Computed values

Crystal & Case & Functional & Remark & IE_v [eV] & Adiabatic ionisation potential (AIP) [eV] & Adiabatic electron affinity [eV] & VDE of the anion [eV] \\
\hline
gaseous SnEt3Cl & name: chlorotriethyltin & B2GP-PLYP-D3(BJ)//ωB97X-D3(BJ) & not checked against measurements & 9.21 & 8.40 & 0.13 & 1.81 \\